DFT results

Calculations on CsYIn2I4Br2 (P1) with r2SCAN0 yield a calculated smallest direct gap of 3.972 eV.

Calculations on InBN2 (P-4m2) (+1.5% biaxial strain in the (110) plane, other dimensions held) with TPSSh yield a calculated smallest direct gap of 1.279 eV.

Calculations on Ag2SbOF5 (Imm2) with HSE06 yield a calculated smallest direct gap of 3.100 eV.

Calculations on Pb6SSeTe4 (P3m1) with HSE06 yield a calculated smallest direct gap of 1.121 eV.